Computed values

Q: What does r²SCAN give for a Ga atom (bonded to 4 O; 3.31 Å from the defect) at an O vacancy (charge 0; the missing O was bonded to 4 Zn; nearest metals Zn at 1.4 Å, Zn at 1.9 Å, Zn at 1.9 Å, Ga at 3.3 Å and Zn at 3.5 Å) in amorphous oxide of Ga and Zn in the atomic ratio 1:5 (remark: not checked against measurements; a learned potential made the glass; with the core hole its sign may differ)?
A: The initial-state Ga 1s core-level binding energy shift relative to the Ga average in the defect-free film is -0.37 eV and the Ga 1s binding energy shift in the initial-state approximation, relative to the same atom without the defect is -0.06 eV.

Q: What does r²SCAN give for a Ga atom (bonded to 4 O; 3.87 Å from the defect) at an O vacancy holding one H (charge +1; as H on metal; the missing O was bonded to 3 Ga; nearest metals Ga at 1.7 Å, Ga at 1.8 Å, Ga at 2.2 Å, Ga at 3.5 Å and Ga at 3.5 Å) in amorphous oxide of Ga and Zn in the atomic ratio 5:1 (remark: not checked against measurements; a learned potential made the glass; without the cell's charged background, about 0.2 eV higher per unit of positive charge; with the core hole its sign may differ)?
A: The initial-state Ga 1s core-level binding energy shift relative to the Ga average in the defect-free film is 0.60 eV and the Ga 1s binding energy shift in the initial-state approximation, relative to the same atom without the defect is 0.45 eV.

Task: estimate the r²SCAN result for a Ga atom (bonded to 4 O; 2.75 Å from the defect) at interstitial H (charge -1; as a hydroxyl; nearest metals Ga at 2.4 Å, In at 2.6 Å, Ga at 2.7 Å, Zn at 2.8 Å and In at 3.3 Å) in am-InGaZnO4 (remark: not checked against measurements; a learned potential made the glass; it may ionize in a larger cell; metals trap two of the electrons, and in HSE06 such forms are almost never as stable as charge +1; without the cell's charged background, about 0.2 eV higher per unit of positive charge; with the core hole its sign may differ).
Answer: initial-state Ga 1s core-level binding energy shift relative to the Ga average in the defect-free film -0.19 eV and Ga 1s binding energy shift in the initial-state approximation, relative to the same atom without the defect 0.26 eV

Task: estimate the r²SCAN result for a Ga atom (bonded to 4 O; 3.25 Å from the defect) at an O vacancy holding two H (charge 0; as two H on metals; the missing O was bonded to 3 Ga; nearest metals Ga at 2.0 Å, Ga at 2.0 Å, Ga at 2.5 Å, Ga at 3.2 Å and Ga at 3.6 Å) in amorphous oxide of In and Ga in the atomic ratio 1:5 (remark: not checked against measurements; a learned potential made the glass; with the core hole its sign may differ).
Answer: initial-state Ga 1s core-level binding energy shift relative to the Ga average in the defect-free film 0.18 eV and Ga 1s binding energy shift in the initial-state approximation, relative to the same atom without the defect -0.03 eV

Q: What does r²SCAN give for a Ga atom (bonded to 4 O; 3.85 Å from the defect) at interstitial H (charge +1; as a hydroxyl; nearest metals Ga at 2.5 Å, In at 2.7 Å, In at 3.0 Å, In at 3.3 Å and Zn at 3.5 Å) in amorphous In-Ga-Zn oxide (In:Ga:Zn = 2:1:1) (remark: not checked against measurements; a learned potential made the glass; without the cell's charged background, about 0.2 eV higher per unit of positive charge; with the core hole its sign may differ)?
A: The initial-state Ga 1s core-level binding energy shift relative to the Ga average in the defect-free film is 0.02 eV and the Ga 1s binding energy shift in the initial-state approximation, relative to the same atom without the defect is 0.05 eV.

Task: estimate the r²SCAN result for a Ga atom (bonded to 5 O; 3.64 Å from the defect) at an O vacancy holding one H (charge -1; as H on metal; the missing O was bonded to 1 In and 3 Ga; nearest metals In at 2.0 Å, Ga at 2.1 Å, Ga at 2.2 Å, Ga at 2.4 Å and Ga at 3.2 Å) in amorphous oxide of In and Ga in the atomic ratio 1:2 (remark: not checked against measurements; a learned potential made the glass; metals trap two of the electrons, and in HSE06 such forms are almost never as stable as charge +1; without the cell's charged background, about 0.2 eV higher per unit of positive charge; with the core hole its sign may differ).
Answer: initial-state Ga 1s core-level binding energy shift relative to the Ga average in the defect-free film -0.32 eV and Ga 1s binding energy shift in the initial-state approximation, relative to the same atom without the defect -0.21 eV

Q: What does r²SCAN give for a Ga atom (bonded to 4 O; 2.75 Å from the defect) at interstitial H (charge +1; as a hydroxyl; nearest metals Zn at 2.3 Å, Zn at 2.5 Å, Zn at 2.5 Å, In at 2.6 Å and Ga at 2.7 Å) in amorphous In-Ga-Zn-O (In:Ga:Zn = 1:1:4) (remark: not checked against measurements; a learned potential made the glass; without the cell's charged background, about 0.2 eV higher per unit of positive charge; with the core hole its sign may differ)?
A: The initial-state Ga 1s core-level binding energy shift relative to the Ga average in the defect-free film is 0.12 eV and the Ga 1s binding energy shift in the initial-state approximation, relative to the same atom without the defect is 0.06 eV.

Q: What does r²SCAN give for a Ga atom (bonded to 5 O; 3.55 Å from the defect) at an O vacancy holding one H (charge +1; as H on metal; the missing O was bonded to 1 In and 2 Ga; nearest metals Ga at 1.7 Å, In at 2.0 Å, Ga at 2.8 Å, Ga at 2.9 Å and Ga at 3.3 Å) in amorphous In-Ga-Zn oxide (In:Ga:Zn = 2:3:1) (remark: not checked against measurements; a learned potential made the glass; without the cell's charged background, about 0.2 eV higher per unit of positive charge; with the core hole its sign may differ)?
A: The initial-state Ga 1s core-level binding energy shift relative to the Ga average in the defect-free film is -0.66 eV and the Ga 1s binding energy shift in the initial-state approximation, relative to the same atom without the defect is -0.13 eV.